Calculations on gaseous GeHI3 (name: triiodogermane) with ωB97X-D3(BJ) yield a Ge–H separation of 1.525 Å, a centre-to-ligand Ge–I distance of 2.470 Å, a smallest angle between Ge–H and Ge–I bonds at the same Ge atom of 109 °, a largest hydrogen–germanium–iodine bond angle of 110 °, a smallest angle subtended at germanium by two bonded iodine atoms of 109 ° and a widest angle at germanium between two Ge–I bonds of 110 °.